DFT results

| Crystal | Symmetry | Case | Theory | Remark | Result |
|---|---|---|---|---|---|
| Nb4SeS | Imma | - | rVV10 | - | cell volume per atom 19.1 Å^3/atom |
| ScInS2 | P63/mmc | - | PET-OMat-S (machine-learned potential) | - | formation enthalpy -1.32 eV atom⁻¹ |
| ordered Mg0.25Cd0.25Zn0.5Se | P3m1 | neutral antisite Cd on the Mg sublattice, 32 atoms per supercell | hybrid DFT (HSE06) | - | calculated largest spacing between adjacent energy levels near the Fermi level 2.031 eV; calculated electronic gap between occupied and empty levels 2.031 eV |
| SrMgLaIn (110) surface | P4mm | 8.4-Å-thick slab | hybrid DFT (HSE06) | - | WF 3.06 eV |
| ordered Ta0.375Nb0.625P | P1 | neutral antisite Nb on the Ta sublattice (site 1 of 2), 32 atoms per supercell | hybrid DFT (HSE06) | - | calculated electronic gap between occupied and empty levels 0.065 eV |
| rutile GeO2 | P42/mnm | Ge-site Rh, sublattice concentration 1/8 | DD-RSH-CAM | - | calculated electronic gap between occupied and empty levels 3.736 eV; total magnetic moment per cell 1 Bohr magnetons |
| Ru5Pt7 | Cm | neutral C interstitial, 36-atom cell, Pt-rich | r2SCAN+SOC | doubtful: it includes the strain energy of another functional's geometry | ΔEf 1.66 eV |
| Fe2Co2Al7 | C2/m | - | MVS | - | calculated bandgap energy 0.00 eV |
| RuPS (100) surface | P21/c | 16.0-Å-thick slab | rSCAN | - | ionization potential (IP) 5.38 eV |
| Fe2Co2Al | R-3m | - | MACE-MPA-0 (machine-learned potential) | - | formation enthalpy -0.25 eV atom⁻¹ |
| MgScGaSe4 | P222 | - | DFT-PBEsol | - | electron effective mass 0.36 m_e |
| TiAl2 (10-10) surface | P63/mmc | 8.8-Å-thick slab | HSEsol | - | WF 4.12 eV |
| Ti7FeCo5 | Cm | - | DFT-PBEsol | doubtful | largest on-site spin moment 0.270 Bohr magnetons |
| MnV2ZrO6 | R3 | - | hybrid DFT (HSE06) | - | calculated electronic gap between occupied and empty levels 2.184 eV; largest on-site spin moment 4.348 Bohr magnetons |
| TaMoN | P4/nmm | As substituting for N, 6.25% As | AM05 | - | electronic density of states near the Fermi level (within about 0.4 eV) 0.289 states/eV per atom |
| Cu6Al (0001) surface | R-3m | 14.3-Å-thick slab | BEEF-vdW | doubtful | WF 4.97 eV |
| Cu2HgGeSSe3 | Cm | - | hybrid DFT (HSE06) | - | calculated direct gap Eg,dir 0.627 eV; hole conductivity effective mass (directional harmonic mean) 0.234 m_e |
| PdZn3 | C2/m | neutral Zn vacancy (site 3 of 3), 32-atom simulation cell, Pd-rich chemical potentials | GAM | doubtful: it includes the strain energy of another functional's geometry | ΔEf 0.86 eV |
| V2NAs | P63/mmc | - | PET-OMat-S (machine-learned potential) | - | lowest q = 0 optical phonon frequency ν_opt (minus sign if imaginary) 117.7 cm^-1 |
| LaCoSb2 | P4/nmm | - | DFT (r2SCAN) | - | net magnetic moment μ 0.33 μB per atom |
| CdGaAsS | R3m | - | DFT (r2SCAN) | - | a 4.049 Å; lattice constant c 20.21 Å |
| SrO | - | thin film exposing the (10-11) face, approximately 15 Å thick, with S on the outermost O sites | r2SCAN-L | - | ionization potential (IP) 6.46 eV |
| PbSe | P-3m1 | neutral Se vacancy, 36-atom simulation cell, Pb-rich chemical potentials | PET-OMat-S (machine-learned potential) | - | ΔEf 0.78 eV |
| Co2NiCuAl4 | P4/mmm | - | PBEsol+DMFT | - | max. long-lived d moment (PM state) 0.309 Bohr magnetons; maximum short-time (τ = 0) d-shell moment 1.340 Bohr magnetons |
| BaFeCoP2 | I-4m2 | neutral antisite Co on the Fe sublattice, 25 atoms per supercell | TM | - | electronic density of states near the Fermi level (within about 0.4 eV) 0.610 states/eV per atom |
| Ni2SnAs (001) surface | Pmmn | 19.5-Å-thick slab | mBEEF | - | WF 4.63 eV |
| anti-ThCr2Si2-type La2BiO2 | - | Bi-site Rh, sublattice concentration 1/5 | r2SCAN+SOC | - | electronic density of states near the Fermi level (within about 0.4 eV) 0.188 states/eV per atom |
| TiCoNiCu (110) surface | P4mm | 4.2-Å-thick slab | DFT-PBEsol | - | WF 4.49 eV |
| CrMoCN | P-3m1 | neutral interstitial N, 32-atom simulation cell, with respect to the elemental phases | PET-OMAD-S (machine-learned potential) | - | ΔEf 3.25 eV |
| Au2CuZn4 | R-3m | neutral Cu vacancy, 28 atoms per supercell | r2SCAN+SOC | doubtful | electronic density of states near the Fermi level (within about 0.4 eV) 0.251 states/eV per atom |
| Ba2InO3Cl | P4/nmm | (100) surface, 8.4 Å film | HISS | - | calculated bandgap energy 3.41 eV |
| ordered Ga0.5Al0.5As | P3m1 | neutral Al vacancy (site 3 of 3), 36-atom simulation cell, with respect to the elemental phases | PET-OMat-S (machine-learned potential) | - | ΔEf 3.65 eV |